Computed values

ordered Mg0.5Hg0.5Se (I-42d), Hg_{Mg}⁰, 32-atom cell, μ_i = μ_i(pure element)
functional: MACE-MPA-0 (machine-learned potential)
formation enthalpy: 2.13 eV

ordered Mg0.5Cd2.5Ga (Amm2)
functional: DFT (PBEsol)
mean nearest-neighbour (NN) distance of cadmium for a coordination number of 12: 3.091 angstrom

ordered Cd0.5Zn0.5S(1 0 0) surface (Pmn21), 7.9 Å thin film
functional: PBEsol+U
remark: doubtful: it includes the strain energy of another functional's geometry
surface energy γ: 0.38 J/m^2

CdHgZnSe3 (Cm), (010) surface, 8.4 Å film
functional: DFT (r2SCAN)
conduction band minimum below the vacuum level: 4.33 eV

21R-SiC, S_{C} (site 6 of 7), 14.3% S-doped
functional: hybrid DFT (HSE06)
calculated gap between the highest occupied and lowest unoccupied levels: 0.204 eV

Al1 In1 Sr1 Te4, (100)-oriented slab, slab thickness of about 12 Å, indexed in the ordered cell, Te atoms nearest the surface replaced with S
functional: HISS
calculated band gap E_g: 2.22 eV

Mg1 Ni1 P1 (P63/mmc), Te_{P}, on 1 of 8 sublattice sites
functional: HISS
mean density of states in a window of roughly ±0.4 eV centred on E_F: 0.292 states/eV per atom

Al1 Bi1 S2(11-20) surface (R-3m), 5.2 Å thin film
functional: hybrid DFT (HSE06)
IP: 5.08 eV

Ba2SrFeO6 (I4/m), (100) surface, 8.8 Å film
functional: hybrid DFT (HSE06)
remark: doubtful: it includes the strain energy of another functional's geometry
surface energy γ: 0.78 J/m^2

Si1 Ta1 Zr1(1 0 0) surface (P4/nmm), 3.8 Å thin film
functional: r2SCAN+SOC
remark: doubtful: it includes the strain energy of another functional's geometry
surface energy γ: 2.46 J/m^2

Ba4LiAg3Cu4As8 (I-42m)
functional: DFT (r2SCAN)
formation energy per atom: -0.67 eV per atom

F3 Ir2 O2, (001)-oriented slab, slab thickness of about 11 Å, indexed in the ordered cell, F atoms nearest the surface replaced with Cl
functional: DFT (LDA)
spin polarization near the Fermi level: 8.33 %
maximum local spin moment: 0.567 μB

Fe4 Ta4 Ti3 V1 (P2/m)
functional: DFT (r2SCAN)
remark: doubtful
mean density of states in a window of roughly ±0.4 eV centred on E_F: 0.724 states/eV per atom
spin polarization near the Fermi level: 30.60 %
Hill-averaged shear modulus G_H: 85.87 GPa
VRH Young's modulus: 220.1 GPa
maximum local spin moment: 1.991 μB
alloy formation enthalpy from the Imma parent compounds TaVFe and TaTiFe: -13.25 meV atom⁻¹

Mn1 S6 Y2 Zr1 (R3), Zr_{Y}⁰ (site 2 of 2), 30-atom cell, μ_i = μ_i(pure element)
functional: DFT (LDA)
remark: doubtful: it includes the strain energy of another functional's geometry
formation enthalpy: 1.83 eV

As4 La1 Pd4 Sr3 (C2/m)
functional: DFT (PBEsol)
Debye temperature from elastic constants: 265.5 K

ordered Ta0.5Nb0.5Mo (P4/mmm)
functional: PET-MAD-S 1.6 (machine-learned potential)
lowest zone-center optical phonon frequency (negative if imaginary): 109.3 cm-1